First-principles data

Compound	Functional	Remark	Energy difference between substitutional Br and the most stable state of Br there [eV]	Relative energy of the substitutional Br–vacancy pair on Rh sites, referenced to the most stable Br state there [eV]	Interstitial or interstitialcy Br defect energy, with the most stable Br state there as zero [eV]
Br diffusion along the Σ11 symmetric tilt grain boundary of fcc Rh with boundary plane (113) and tilt axis [1-10]	RPBE	the same calculation in r2SCAN missed its lab check	0.00	0.40	2.54